When CaInO6I in P312 is calculated with PET-MAD-S 1.6 (machine-learned potential), the elastic constant C44 is 39.31 GPa, the Poisson's ratio (Hill) is 0.294, the aggregate compressional wave velocity VP is 5.601 km s⁻¹, the transverse acoustic velocity vT in polycrystalline form is 3.025 km s⁻¹ and the elastic-constant Debye temperature TD is 419.9 K.
When Ga5AlN5As in P3m1 is calculated with GGA-PBEsol, the elastic constant C44 is 57.26 GPa, the Poisson's ratio (Hill) is 0.295, the HV (empirical estimate) is 10.54 GPa, the aggregate compressional wave velocity VP is 6.541 km s⁻¹, the transverse acoustic velocity vT in polycrystalline form is 3.525 km s⁻¹ and the elastic-constant Debye temperature TD is 500.6 K.